[r2SCAN-D4/SMD//B3LYP-D4 with 12 explicit outer waters] aqueous acid–base equilibrium [SnF2(H2O)] ⇌ H⁺ + [SnF2(OH)]⁻ (remark: the same calculation in ωB97M-V/SMD missed its lab check; the method's mean absolute error on like measurements is 2.6 log units): ionisation constant pKa at 25 °C = 4.0